Calculated properties

HSE06 predicts that a C vacancy near the interface of SiO2 on 4H-SiC(11-20) (at a depth of 6.8 Å in the 4H-SiC from interface 2, site bound to 4 Si) (remark: one site in one model; shallow levels aren't counted) has a stable charge state at the VBM of 4H-SiC of 2 e and a q at EF = E_CBM (4H-SiC) of -2 e.